Simulation summary

melt-quenched amorphous InGaZnO4 (quench rate 270 K/ps), O atom (neighbours Ga at 1.83 Å (which has 4 O), In at 2.15 Å (4 O), In at 2.22 Å (6 O), In at 2.31 Å (5 O); 2.43 Å from the defect) at an O vacancy (charge +1; the missing O was bonded to 2 In, 1 Ga and 1 Zn; nearest metals In at 1.9 Å, Zn at 2.3 Å, In at 2.8 Å, Ga at 3.3 Å and Ga at 3.4 Å) by LAK on r2SCAN geometries (remark: a learned potential made the glass; it may ionize in a larger cell; this form is never the stable one in HSE06) → site-projected s spin magnetisation (PAW sphere) 0.010 electrons, spin-up minus spin-down p occupancy of the atom's PAW sphere 0.071 electrons
hydroxylated α-cristobalite SiO2(101) with 4.9 single silanols per nm², reaction O-H* + YCp3 → O-Y(C5H5)2* + CpH (first ligand exchange), surface supercell of 1.63 nm² by r2SCAN+rVV10 (remark: not checked against measurements) → pre-reaction adsorption energy, negative when bound -1.48 eV, ΔE_rxn from the separated reactants to the separated products -0.70 eV, energy of reaction from isolated reactants to isolated products, at the best site identified -1.05 eV, energy change from separated reactants to products still adsorbed on the surface -1.44 eV, energy cost of desorbing the gaseous product from the surface 0.74 eV
RuO3* → RuO2* + O* on Ru(0001) with 9.8 × 10¹⁴ O atoms/cm² present beforehand, A = 1.02 nm² by harmonic transition-state theory on optB88-vdW//rev-vdW-DF2 (remark: the same calculation in rev-vdW-DF2 missed its lab check on clean surfaces' barriers; any barrier to entering the layer is left out) → log10(reaction probability per collision from the gas) at 300 °C, site blocking by the layer ignored 0.0
pyridine adsorbed on hydroxylated monoclinic ZrO2(-111), with 4.5 bridging OH per nm², coverage 0.75 per nm², intact by r2SCAN+rVV10 → Bader net charge on the adsorbed molecule or its fragments 0.03 e, ΔE_vac on adsorption -0.73 eV
a free-standing (010) film of 2 cation layers cut from polar orthorhombic (Pca21) HfO2, polar axis c, with 2 × (O replaced by 2 F) on each face per 26 Å² cell by PBEsol on r2SCAN+rVV10 geometries (remark: not checked against measurements) → relative energy of the parent bulk polymorph, referenced to bulk monoclinic P21/c 60.0 meV per cation